NbCo₂ (Fd-3m, cubic)
functional: DFT (PBEsol)
density of electronic states g(E) within roughly 0.2 eV on either side of the Fermi level: 1.552 states/eV per atom

Au (Im-3m)
functional: PW91
remark: doubtful
density of electronic states g(E) within roughly 0.2 eV on either side of the Fermi level: 0.294 states/eV per atom

MoRuN2 (P63/mmc)
functional: DFT (PBEsol)
density of electronic states g(E) within roughly 0.2 eV on either side of the Fermi level: 0.709 states/eV per atom

TiZrTaV (Pmm2, orthorhombic)
functional: DFT (PBEsol)
density of electronic states g(E) within roughly 0.2 eV on either side of the Fermi level: 1.479 states/eV per atom
mean magnitude of the group velocity on the Fermi surface: 3.042 10⁵ m/s